Computed values

Bi(0001) on Hf-terminated HfB$_{2}$(0001) (aluminium diboride type) / r²SCAN+rVV10 / W$_{sep}$ 1.68 J/m^2 / interfacial spacing d 2.53 Å
Co(0001) on C(110) (diamond structure) / r²SCAN+rVV10 (remark: this method failed its lab check) / W$_{sep}$ 4.58 J/m^2 / min(W$_{sep}$, 2γ_metal) 4.58 J/m^2; vs measured: Co on C (graphite): work of adhesion = 3.2 J/m² (1773 K, liquid metal, not carbon-saturated, wetting angle)
Zn(0001)/monolayer GaTe / r²SCAN+rVV10 with HSE06 band edges (remark: this method failed a lab check: a barrier's change between two contacts, against spectra) / n-type barrier height 0.683 eV / p-type barrier height 1.439 eV
PtAs$_{2}$(100) (Pa-3) on top of Zn$_{2}$SnO$_{4}$(001) (Imma) [spinel (100)] / r²SCAN+rVV10 with HSE06 band edges / valence band offset E$_{v}$(film) − E$_{v}$(substrate) 2.21 eV
Ge$_{0.90625}$Si$_{0.09375}$/GaP$_{0.375}$As$_{0.625}$ interface (substrate: Ge(110)) / HSE06 with spin–orbit coupling / valence band offset E$_{v}$(first layer) − E$_{v}$(second layer) 0.648 eV / calculated band gap E$_{g}$ of the first layer 0.749 eV / calculated band gap E$_{g}$ of the second layer 1.552 eV
GaAs(110) (F-43m) on top of AlInP$_{2}$(100) (P-4m2) [zincblende (110)], coincidence cell 3 / HSE06 (remark: this method missed its lab check) / valence band offset E$_{v}$(film) − E$_{v}$(substrate) 0.59 eV / conduction band offset E$_{c}$(film) − E$_{c}$(substrate) -0.25 eV; vs measured: the interface of GaAs with In0.5Al0.5P: valence band offset = 0.62 eV (GaAs's edge is the higher), conduction band offset = 0.31 eV (In0.5Al0.5P's edge is the higher)
In$_{0.1875}$Ga$_{0.8125}$As$_{0.5}$Sb$_{0.5}$/Al$_{0.875}$Ga$_{0.125}$As$_{0.5}$Sb$_{0.5}$ interface (substrate: InP(110)) / HSE06 with spin–orbit coupling / conduction band offset E$_{c}$(second layer) − E$_{c}$(first layer) 0.441 eV / valence band offset E$_{v}$(first layer) − E$_{v}$(second layer) 0.469 eV / calculated band gap E$_{g}$ of the first layer 0.609 eV / calculated band gap E$_{g}$ of the second layer 1.520 eV
CuInS$_{2}$(101) (I-42d) on top of ZnSnP$_{2}$(101) (I-42d), coincidence cell 2 / r²SCAN+rVV10 (remark: this method missed its lab check) / valence band offset E$_{v}$(film) − E$_{v}$(substrate) -0.06 eV / conduction band offset E$_{c}$(film) − E$_{c}$(substrate) -1.00 eV